Calculated properties

| Compound | Symmetry | Case | Functional | Mean frequency-normalised phonon broadening at 300 K from HSE06 Boltzmann transport with one element's atomic mass artificially changed [%] |
|---|---|---|---|---|
| tetragonal Ba4GaAl5MoO16 | I-4m2, No. 119 | temperature: 300, mass of: Mo, mass: 183.8 | Boltzmann equation in the hybrid HSE06, with Mo's mass set to 183.8 | 14.96 |